Computed values

Compound & Case & Method & Remark & A_iso(²⁵Mg) [MHz] & Axial component b of the ²⁵Mg hyperfine tensor (A_∥ = A_iso + 2b) [MHz] \\
\hline
rock salt MgO & Mg vacancy defect, charge -1, spin 1/2, about C4v symmetry, nucleus: Mg with 6 O at 2.02 to 2.15 Å, 2.15 Å from the atom with the most spin, mean of 4 alike & HSE06 & HSE06, which gave the structure, may spread the hole too far; the isotropic part lacks core polarization & 2.15 & -0.23 \\
beta-Si3N4 & Mg substituting for Si paired with O substituting for N, charge 0, spin 1/2, on the N site with 3 Si at a mean 1.74 Å, about C1 symmetry, nucleus: Mg with 3 N at 1.91 to 2.00 Å and 1 O at 1.96 Å, part of the defect, 2.0 Å from the atom with the most spin & r²SCAN on HSE06 geometries & the isotropic part lacks core polarization & 2.94 & -0.15 \\
low quartz (SiO2) & C substituting for O paired with Mg substituting for Si, charge 0, spin 1, about C1 symmetry, nucleus: Mg with 4 O at 1.84 to 2.21 Å, part of the defect, 2.84 Å from the atom with the most spin & DD-PBE0 on HSE06 geometries & the ground state is unsure; the isotropic part lacks core polarization & -1.19 & -0.20 \\